- Li2Sn5 (P4/mbm): LAK (remark: doubtful) N(E) within ~0.4 eV of E$_F$ 0.334 states/eV per atom
- W$_2$MoGe$_2$Si$_4$ (No. 42), vanadium atom occupying a tungsten lattice site (next to 2 Ge and 8 Si), substitution level 1/6: optB88-vdW N(E) within ~0.4 eV of E$_F$ 0.228 states/eV per atom
- BiSb$_3$Te$_6$ (No. 8), neutral antisite bismuth on the tellurium sublattice (next to 2 Sb), simulation box of 30 atoms: PBE+D3(BJ) N(E) within ~0.4 eV of E$_F$ 0.225 states/eV per atom
- GeSi4C (Cm), N substituting for C, 1 in 6: GFN1-xTB (tight binding) N(E) within ~0.4 eV of E$_F$ 0.132 states/eV per atom
- Na$_2$CuTiS$_4$ (No. 187), neutral antisite copper on the sulfur sublattice (next to 3 Cu), simulation box of 32 atoms: vdW-DF-cx N(E) within ~0.4 eV of E$_F$ 0.484 states/eV per atom
- InAlBAs3 (P3m1, #156): rev-vdW-DF2 N(E) within ~0.4 eV of E$_F$ 0.075 states/eV per atom
- tetragonal AsBr3Y2 (P4/mmm, tetragonal), As-site Sn (Sn_{As}), 1/4 substitution: PBE+rVV10L N(E) within ~0.4 eV of E$_F$ 0.187 states/eV per atom
- Fe$_3$Pt$_4$Ni$_5$ (No. 10), neutral antisite iron on the nickel sublattice (next to 4 Fe, 6 Ni and 2 Pt), simulation box of 24 atoms: BLYP N(E) within ~0.4 eV of E$_F$ 0.848 states/eV per atom, spin polarization P close to the Fermi level -49.19 %, M$_{tot}$ per cell 29.87 Bohr magnetons, largest atomic spin magnetic moment 3.080 Bohr magnetons
- CsCl-type IrAl: LDA N(E) within ~0.4 eV of E$_F$ 0.256 states/eV per atom
- Ti$_3$CrN$_4$ (No. 123), neutral antisite chromium on the titanium sublattice (site 2 of 2), simulation box of 32 atoms: PBEsol N(E) within ~0.4 eV of E$_F$ 0.448 states/eV per atom, spin polarization P close to the Fermi level -3.32 %, M$_{tot}$ per cell 1.526 Bohr magnetons, largest atomic spin magnetic moment 2.111 Bohr magnetons
- Sb$_3$O$_7$F (No. 65): r²SCAN N(E) within ~0.4 eV of E$_F$ 0.044 states/eV per atom
- L10 PtPd, neutral antisite palladium on the platinum sublattice, 32-atom simulation cell, -0.5% equibiaxial strain parallel to (001): PBE+rVV10L (remark: doubtful) N(E) within ~0.4 eV of E$_F$ 1.499 states/eV per atom
- Pt$_3$SSe$_5$ (No. 156): rev-vdW-DF2 N(E) within ~0.4 eV of E$_F$ 0.248 states/eV per atom
- ordered Ge$_{0.5}$SiSn$_{0.5}$C (No. 156), neutral antisite germanium on the silicon sublattice (next to 4 C), simulation box of 24 atoms: r²SCAN N(E) within ~0.4 eV of E$_F$ 0.087 states/eV per atom
- TaWMoSi$_6$ (No. 8): r²SCAN N(E) within ~0.4 eV of E$_F$ 0.214 states/eV per atom
- ZrRuP (No. 157), neutral antisite phosphorus on the ruthenium sublattice, simulation box of 27 atoms: SCAN N(E) within ~0.4 eV of E$_F$ 0.436 states/eV per atom
- ZrHfCN (R3m): PBE N(E) within ~0.4 eV of E$_F$ 0.240 states/eV per atom
- Pt$_3$NiGeSi$_3$ (No. 6): r²SCAN N(E) within ~0.4 eV of E$_F$ 0.255 states/eV per atom
- MoVS$_2$Se$_2$ (No. 156), neutral antisite sulfur on the selenium sublattice (next to 3 Mo), simulation box of 24 atoms: PBE N(E) within ~0.4 eV of E$_F$ 0.277 states/eV per atom, spin polarization P close to the Fermi level -22.91 %, M$_{tot}$ per cell 3.339 Bohr magnetons, largest atomic spin magnetic moment 0.776 Bohr magnetons
- Nb2CSn MAX phase (P63/mmc): PBEsol N(E) within ~0.4 eV of E$_F$ 0.492 states/eV per atom
- MoReS4 (C2/m): r2SCAN+D3(BJ) N(E) within ~0.4 eV of E$_F$ 0.426 states/eV per atom
- Ba (No. 229), neutral interstitial carbon, simulation box of 32 atoms: optB88-vdW N(E) within ~0.4 eV of E$_F$ 1.463 states/eV per atom
- Ni$_7$Ag (No. 225): WC N(E) within ~0.4 eV of E$_F$ 1.529 states/eV per atom, spin polarization P close to the Fermi level -58.43 %, largest atomic spin magnetic moment 0.628 Bohr magnetons
- Sr$_2$CuAsO$_6$ (No. 225), neutral native oxygen interstitial, simulation box of 40 atoms: r²SCAN N(E) within ~0.4 eV of E$_F$ 0.326 states/eV per atom